InGaPAs in R3m, V_P⁰ center, 28-atom cell, from the pure elements
functional: SevenNet-0+D3(BJ) (machine-learned potential)
energy of formation: 1.6 eV

PdNiGeSi in Pmn2_1, (010) surface plane, 5.7 Å film
functional: PET-OMat-S (machine-learned potential)
surface energy γ: 1.2 J/m2

ThSe3 in P2_1/m
functional: DFT (LDA)
average volume per atom: 28 Å^3/atom

Mg2ZnO3 in I4/mmm, Mg_Zn⁰ center, under +0.75% of biaxial strain in the (001) plane, 30-atom cell, from the pure elements
functional: DFT-PBEsol
energy of formation: -2.9 eV

K6MnO4 in P63mc
functional: WC
maximum spin magnetic moment on a single atom: 4.087 Bohr magnetons

HfTe2 in P-3m1, two-dimensional crystal, 4 layers
functional: DFT (LDA)
electron work function: 5.0 eV

Al2CTe in R3m, V_Al⁰ center (4-fold site), 28-atom cell, from the pure elements
functional: DFT-PBEsol
energy of formation: 1.9 eV

Nb2O5, V_O⁰ center (site 1 of 5) in a sheet, 28-atom cell
functional: DFT-HSE06
computed largest energy gap near the Fermi level: 2.836 eV
computed highest occupied to lowest unoccupied eigenvalue gap: 1.088 eV

Zr4C3N in R-3m, S_N center, 1 in 4
functional: DFT-PBEsol
lattice parameter along the a axis: 3.318 angstrom
lattice parameter c: 32.44 angstrom
average of the 6 shortest interatomic distances from the doping site: 2.485 angstrom
relative change in volume per atom: 2.745 %

InGaS2 in Pmn21, Cl substituting for S (next to 2 Ga and 1 In), 1 in 16
functional: DFT-r2SCAN
remark: doubtful: it relaxed to a cell whose proportions differ from the given one's by over 8%
substitutional energy: 0.9 eV

TeO2 in P4_32_12, (001) surface plane, 9.3 Å film
functional: PBE+D3
IP: 5.2 eV

MnFePdNi5 in Amm2
functional: DFT-PBE
average volume per atom: 12 Å^3/atom

SnSiO4 in C2221, neutral Si vacancy, 24-atom cell, from the pure elements
functional: PBE+D3
remark: doubtful: it includes the strain energy of another functional's geometry
energy of formation: 14.1 eV

TiSnS4 in P2/m
functional: r2SCAN+rVV10
average volume per atom: 21 Å^3/atom

auricupride (AuCu3), (111) surface plane, 6.5 Å film
functional: DFT (LDA)
electron work function: 5.2 eV

CdCl2 in R-3m, two-dimensional crystal, 4 layers
functional: PBE+D3(BJ)
IP: 7.9 eV

ordered In0.25Ga0.75N in Cm
functional: SevenNet-0 (machine-learned potential)
average volume per atom: 13 Å^3/atom

Co3Zn2O8 in P63mc, neutral Zn-on-Co antisite, 26-atom cell, from the pure elements
functional: optB86b-vdW
remark: doubtful: it includes the strain energy of another functional's geometry
energy of formation: 1.6 eV

ordered Al1.5Ga0.5O3 in R3, V_O⁰ center (site 1 of 2), 40-atom cell, from the pure elements
functional: MACE-MPA-0 (machine-learned potential)
energy of formation: 7.5 eV

Be6ZnCdO8 in Imm2
functional: HSE03
computed E_gap: 4.3 eV

ZrMoS4 in Pmma, two-dimensional crystal, 2 layers
functional: PBE+D3(BJ)
N(E) within ~0.2 eV of EF: 0.545 states/eV per atom

Al3BAs4 in R3m, (11-20) surface plane, 7.7 Å film
functional: DFT-HSE06
E_vac − E_CBM: 4.0 eV

KNaSe in F-43m, Sb_Se center, 1 in 8
functional: DFT-PBE
remark: doubtful: it includes the strain energy of another functional's geometry
substitutional energy: 2.9 eV

Co2GeSi in P21, (001) surface, 17.9 Å film
functional: DFT-PBE
remark: doubtful: it includes the strain energy of another functional's geometry
surface energy γ: 1.8 J/m2